Simulation summary

Task: estimate the transition-state theory on optB88-vdW//r2SCAN+rVV10 result for the reaction SiMe2(nBu)(NMe2) → C8H20NSi* + H* (by C-H scission, on the surface's metal atoms; SiMe2(nBu)(NMe2) = butyl(dimethylamino)dimethylsilane) on bare TiN(100) (1.16 nm² cell, gas at 10 Pa) (remark: r2SCAN+rVV10 missed its lab check on sticking probabilities; crowded by its periodic images).
Answer: Arrhenius activation energy at 250 °C, relative to the adsorbed state 1.40 eV, log10(k/s⁻¹) from the adsorbed state at 250 °C -1.1, log10 kr (reverse reaction, kr in s⁻¹) at 250 °C 1.5 and log10 of the reaction probability at 250 °C -7.9

Q: What does transition-state theory on r2SCAN+rVV10 give for the reaction C5HF6O2* + H2O → Hhfac + OH* at a full inhibitor layer of hexafluoroacetylacetone (enol) (bound by Hhfac + NH2* → C5HO2F6* + NH3; 1.7 per nm²) on amorphous Si₃N₄ with 4.3 NH₂ and 4.3 NH per 100 Å² of surface (10 Pa gas pressure, 1.16 nm² cell) (remark: this method missed its lab check on layers' densities and losses; its edge-sharing tetrahedra may be unusually reactive; one patch of a glass that a learned potential made; the slab has a lower form)?
A: The Arrhenius activation energy at 250 °C, relative to the adsorbed state is 1.10 eV, the log10 of the forward prefactor in s⁻¹ at 250 °C, with the adsorbed state as the initial state is 10.4, the log10(k/s⁻¹) from the adsorbed state at 250 °C is -0.1, the log10 kr (reverse reaction, kr in s⁻¹) at 250 °C is -2.8, the Arrhenius activation energy for desorption of the gaseous product at 250 °C is 0.78 eV and the log10 of the product desorption prefactor in s⁻¹ (250 °C) is 17.2.

Q: What does transition-state theory on optB88-vdW//r2SCAN+rVV10 give for the reaction RuO4 → Ru* + O* + O* + O* + O* on clean Mo(110) surface (10 Pa gas pressure, 1.12 nm² cell) (remark: r2SCAN+rVV10 missed its lab check on sticking probabilities)?
A: The Arrhenius activation energy at 250 °C, relative to the adsorbed state is 2.56 eV, the log10(k/s⁻¹) from the adsorbed state at 250 °C is -10.7, the log10 kr (reverse reaction, kr in s⁻¹) at 250 °C is -56.6 and the log10 of the reaction probability at 250 °C is 0.0.

Q: What does transition-state theory on HSE06-D3(BJ)//r2SCAN+rVV10 give for the reaction O-H* + CoCp2 → O-Co(C5H5)* + CpH (CoCp2 = bis(cyclopentadienyl)cobalt) at a full inhibitor layer of (dimethylamino)trimethylsilane (bound by SiMe3(NMe2) + H* → SiC3H9* + C2H7N; 0.7 per nm²) on methylated amorphous SiO2 (a model of SiOCH), with 2.8 Si-CH3 and 1.4 OH per nm² (1.45 nm² cell, gas at 10 Pa) (remark: not checked against measurements; one patch of a glass that a learned potential made; the slab may have a lower form; with estimated vibrations)?
A: The Arrhenius activation energy at 250 °C, relative to the adsorbed state is 1.68 eV, the log10(k/s⁻¹) from the adsorbed state at 250 °C is -4.2, the log10 kr (reverse reaction, kr in s⁻¹) at 250 °C is 8.1 and the log10 of the reaction probability at 250 °C is -15.0.

Q: What does transition-state theory on optB88-vdW//r2SCAN+rVV10 give for the reaction [C5H9O2]* + MoCl5 → Cl* + [C5H9O2]MoCl4* at a full inhibitor layer of pivalic acid (bound by tBuCOOH + OH* → C5H9O2* + H2O; 3.6 per nm²) on amorphous Al₂O₃ with 7.2 OH per 100 Å² of surface (10 Pa gas pressure, 1.11 nm² cell) (remark: not checked against measurements; from a constrained structure, not a true saddle; one patch of a glass that a learned potential made; the slab has a lower form; with estimated vibrations)?
A: The Arrhenius activation energy at 400 °C, relative to the adsorbed state is 3.59 eV, the log10(k/s⁻¹) from the adsorbed state at 400 °C is -16.6 and the log10 of the reaction probability at 400 °C is -30.0.

Q: What does transition-state theory on optB88-vdW//r2SCAN+rVV10 give for the reaction Hf(NMe2)4 → C8H23HfN4* + H* (by C-H scission; Hf(NMe2)4 = tetrakis(dimethylamido)hafnium) at a full inhibitor layer of benzotriazole (bound by benzotriazole → C6H5N3*; 1.9 per nm²), less one molecule per cell, on clean Ru(0001) surface (10 Pa gas pressure, 1.57 nm² cell) (remark: not checked against measurements; with estimated vibrations)?
A: The Arrhenius activation energy at 250 °C, relative to the adsorbed state is 0.45 eV, the log10(k/s⁻¹) from the adsorbed state at 250 °C is 8.8, the log10 kr (reverse reaction, kr in s⁻¹) at 250 °C is 6.1 and the log10 of the reaction probability at 250 °C is 0.0.

Q: What does transition-state theory on optB88-vdW//r2SCAN+rVV10 give for the reaction [C2H5O]* + Hf(NMe2)4 → NMe2* + [C2H5O]Hf(NMe2)3 (Hf(NMe2)4 = tetrakis(dimethylamido)hafnium) at a full inhibitor layer of ethanol (bound by EtOH → C2H5O* + ½ H2; 4.7 per nm²), less one molecule per cell, on clean Cu(111) surface (10 Pa gas pressure, 1.48 nm² cell) (remark: not checked against measurements; from a constrained structure, not a true saddle; the top may be a constrained point on the way into the layer; with estimated vibrations)?
A: The Arrhenius activation energy at 250 °C, relative to the adsorbed state is 0.57 eV, the log10(k/s⁻¹) from the adsorbed state at 250 °C is 7.6 and the log10 of the reaction probability at 250 °C is -6.2.

Task: estimate the transition-state theory on rev-vdW-DF2//r2SCAN+rVV10 result for the reaction O-H* + Hf(MeCp)2Me2 → O-Hf(MeCp)2Me* + CH4 (Hf(MeCp)2Me2 = dimethylbis(methylcyclopentadienyl)hafnium) on monoclinic ZrO₂(1̄11), hydroxylated (4.5 bridging OH per nm²) (10 Pa gas pressure, 1.33 nm² cell) (remark: this method missed its lab check on sticking probabilities; a lower path may exist).
Answer: Arrhenius activation energy at 250 °C, relative to the adsorbed state 0.41 eV, log10(k/s⁻¹) from the adsorbed state at 250 °C 7.6, log10 kr (reverse reaction, kr in s⁻¹) at 250 °C -8.7 and log10 of the reaction probability at 250 °C -2.4

Task: estimate the transition-state theory on r2SCAN+rVV10 result for the reaction Mo(MeCp)(CO)2(NO) → O* + C8H7MoNO2* (Mo(MeCp)(CO)2(NO) = dicarbonyl(methylcyclopentadienyl)(nitrosyl)molybdenum) at a full inhibitor layer of aniline (bound by aniline → C6H6N* + ½ H2; 2.0 per nm²), less one molecule per cell, on clean W(110) surface (10 Pa gas pressure, 1.48 nm² cell) (remark: not checked against measurements; with estimated vibrations).
Answer: Arrhenius activation energy at 250 °C, relative to the adsorbed state 0.62 eV, log10 of the forward prefactor in s⁻¹ at 250 °C, with the adsorbed state as the initial state 13.1, log10(k/s⁻¹) from the adsorbed state at 250 °C 7.1, log10 kr (reverse reaction, kr in s⁻¹) at 250 °C -21.0 and log10 of the reaction probability at 250 °C 0.0

Q: What does transition-state theory on r2SCAN+rVV10 give for the reaction [C4H9S]* + MoCl5 → Cl* + [C4H9S]MoCl4 at a full inhibitor layer of butanethiol (bound by BuSH + OH* → C4H9S* + H2O; 5.7 per nm²), less one molecule per cell, on w-CoO(0001) with a bridging OH density of 5.7 × 10¹⁴ cm⁻² (Co native oxide model) (10 Pa gas pressure, 1.40 nm² cell) (remark: not checked against measurements; from a constrained structure, not a true saddle; its electronic state is in doubt; the adsorbed precursor is ionized, so this holds only at about one per cell; the top may be a constrained point on the way into the layer; with estimated vibrations)?
A: The Arrhenius activation energy at 400 °C, relative to the adsorbed state is 1.03 eV, the log10 of the forward prefactor in s⁻¹ at 400 °C, with the adsorbed state as the initial state is 12.2 and the log10(k/s⁻¹) from the adsorbed state at 400 °C is 4.5.

Task: estimate the transition-state theory on HSE06-D3(BJ)//r2SCAN+rVV10 result for the reaction O-H* + Ru(tmm)(CO)3 → O-Ru(CO)3(tmm·H)* (Ru(tmm)(CO)3 = tricarbonyl(trimethylenemethane)ruthenium) at a full inhibitor layer of trimethoxy(propyl)silane (bound by Si(nPr)(OMe)3 + H* → SiC5H13O2* + CH4O; 2.0 per nm²), less one molecule per cell, on amorphous TiO₂ with 4.1 OH per 100 Å² of surface (10 Pa gas pressure, 1.46 nm² cell) (remark: not checked against measurements; one patch of a glass that a learned potential made; with estimated vibrations).
Answer: Arrhenius activation energy at 250 °C, relative to the adsorbed state 1.34 eV, log10(k/s⁻¹) from the adsorbed state at 250 °C -0.4, log10 kr (reverse reaction, kr in s⁻¹) at 250 °C 1.9 and base-10 logarithm of the per-site forward rate in s⁻¹ at 250 °C, assuming no reverse reaction -6.0

Q: What does transition-state theory on ωB97M-V//r2SCAN+rVV10 give for the reaction O-H* + HfI4 → O-HfI3* + HI on amorphous HfO₂ with 6.7 OH per 100 Å² of surface (10 Pa gas pressure, 1.19 nm² cell) (remark: r2SCAN+rVV10 missed its lab check on sticking probabilities; one patch of a glass that a learned potential made; with estimated vibrations)?
A: The Arrhenius activation energy at 250 °C, relative to the adsorbed state is 0.85 eV, the log10(k/s⁻¹) from the adsorbed state at 250 °C is 4.3, the log10 kr (reverse reaction, kr in s⁻¹) at 250 °C is 8.5 and the log10 of the reaction probability at 250 °C is 0.0.

Q: What does transition-state theory on optB88-vdW//r2SCAN+rVV10 give for the reaction O-H* + Hf(NMe2)4 → O-Hf(NMe2)3* + HNMe2 (Hf(NMe2)4 = tetrakis(dimethylamido)hafnium) at a full inhibitor layer of bis(dimethylamino)dimethylsilane (bound by SiMe2(NMe2)2 + H* → SiC4H12N* + C2H7N; 3.1 per nm²), less one molecule per cell, on amorphous Ta₂O₅ with 4.7 OH per 100 Å² of surface (10 Pa gas pressure, 1.27 nm² cell) (remark: not checked against measurements; from a constrained structure, not a true saddle; one patch of a glass that a learned potential made; the slab has a lower form; with estimated vibrations)?
A: The Arrhenius activation energy at 250 °C, relative to the adsorbed state is 0.38 eV, the log10(k/s⁻¹) from the adsorbed state at 250 °C is 4.8, the log10 kr (reverse reaction, kr in s⁻¹) at 250 °C is 6.3 and the log10 of the reaction probability at 250 °C is -4.6.

Task: estimate the transition-state theory on r2SCAN+rVV10 result for the reaction EtOH → OEt* + H* (by O-H scission, opening one of the surface's Si-Si bonds; EtOH = ethanol) on Si(100)-(2×1), with one H on each dimer atom (1.18 nm² cell, gas at 10 Pa) (remark: this method missed its lab check on sticking probabilities).
Answer: Arrhenius activation energy at 250 °C, relative to the adsorbed state 1.11 eV, log10 of the forward prefactor in s⁻¹ at 250 °C, with the adsorbed state as the initial state 11.6, log10(k/s⁻¹) from the adsorbed state at 250 °C 1.0, log10 kr (reverse reaction, kr in s⁻¹) at 250 °C -4.6 and log10 of the reaction probability at 250 °C -12.3

Task: estimate the transition-state theory on rev-vdW-DF2//r2SCAN+rVV10 result for the reaction SiH3Cl → SiH3* + Cl* on p(2×2) asymmetric-dimer structure of clean Ge(100) (10 Pa gas pressure, 1.28 nm² cell) (remark: this method missed its lab check on sticking probabilities; a lower path may exist).
Answer: Arrhenius activation energy at 250 °C, relative to the adsorbed state 0.30 eV, log10(k/s⁻¹) from the adsorbed state at 250 °C 8.4, log10 kr (reverse reaction, kr in s⁻¹) at 250 °C 1.7 and base-10 logarithm of the per-site forward rate in s⁻¹ at 250 °C, assuming no reverse reaction 0.5